Simulation summary

Crystal; System; Method; Remark; ΔG°(25 °C) [kJ/mol]
aqueous conversion of [Cu(SO4)(OH)(H2O)3]⁻ (square pyramidal, doublet, ligand bound by 1 sulfuryl O) to [Cu(SO4)(OH)(H2O)2]⁻ (square planar, doublet, ligand bound by 1 sulfuryl O); "balanced by liquid water; ligand, in any protonation state: sulfate"; ωB97M-V/SMD//B3LYP-D4 with no outer waters; not checked against measurements; 5.6
aqueous conversion of [Cu(CH3S)(H2O)2] (distorted T-shaped, singlet, ligand bound by 1 thiol S) to [Cu(CH3S)(H2O)] (linear, singlet, ligand bound by 1 thiol S); "balanced by liquid water; ligand, in any protonation state: methanethiolate"; ωB97M-V/SMD//B3LYP-D4 with no outer waters; not checked against measurements; -6.8
aqueous conversion of [Pb(C6H4N3)(H2O)5]⁺ (roughly pentagonal pyramidal, singlet, ligand bound by 1 ring N) to [Pb(C6H4N3)(H2O)4]⁺ (square pyramidal, singlet, ligand bound by 1 ring N); "balanced by liquid water; ligand, in any protonation state: benzotriazole"; PBE0-D3(BJ)/SMD//B3LYP-D4 with no outer waters; not checked against measurements; -12.6
aqueous conversion of [CeCl2(H2O)6]²⁺ (square antiprismatic, singlet) to [CeCl2(H2O)5]²⁺ (pentagonal bipyramidal, singlet); balanced by liquid water; ωB97M-V/SMD//B3LYP-D4 with no outer waters; not checked against measurements; 15.2
aqueous conversion of [Si(C3H2O4)2(OH)(H2O)]⁻ (octahedral, singlet, ligand bound by 4 carboxyl O) to [Si(C3H2O4)(C3H3O4)(OH)2]⁻ (trigonal bipyramidal, singlet, ligand bound by 3 carboxyl O, protonated at carboxyl O); "balanced by liquid water; ligand, in any protonation state: malonate"; PBE0-D3(BJ)/SMD//B3LYP-D4 with no outer waters; not checked against measurements; -18.1
aqueous conversion of [Hf(C6H4O2)(OH)2(H2O)2] (distorted octahedral, singlet, ligand bound by 2 phenolic O) to [Hf(C6H5O2)(OH)3(H2O)2] (octahedral, singlet, ligand bound by 1 phenolic O, protonated at phenolic O); "balanced by liquid water; ligand, in any protonation state: catecholate"; r2SCAN-D4/SMD//B3LYP-D4 with no outer waters; not checked against measurements; 12.4
aqueous conversion of [TeO(C6H4O2)(OH)3]⁻ (octahedral, singlet, ligand bound by 2 phenolic O) to [TeO(C6H5O2)(OH)4]⁻ (octahedral, singlet, ligand bound by 1 phenolic O, protonated at phenolic O); "balanced by liquid water; ligand, in any protonation state: catecholate"; r2SCAN-D4/SMD//B3LYP-D4 with no outer waters; not checked against measurements; 23.9
aqueous conversion of [MoO(HO2)(O2)2(H2O)]⁻ (roughly pentagonal bipyramidal, singlet, ligand bound by 5 O, protonated at O) to [MoO(HO2)(O2)2]⁻ (pentagonal pyramidal, singlet, ligand bound by 5 O, protonated at O); "balanced by liquid water; ligand, in any protonation state: peroxide"; LC-ωPBE-D3(BJ)/SMD//B3LYP-D4 with no outer waters; not checked against measurements; -11.0